When MnCrFe₂ in Immm is calculated with PBEsol+DMFT, the calculated E_gap is 0.00 eV.
When BiZnMgSbN₄ in Pc is calculated with B3LYP, the calculated E_gap is 2.06 eV.
When InHg₂RbTe₄ in I222 is calculated with HISS+SOC, the calculated E_gap is 2.18 eV.
We ran HSE06 on Sn₂SrTe₃ in Immm and found that its calculated E_gap is 1.01 eV.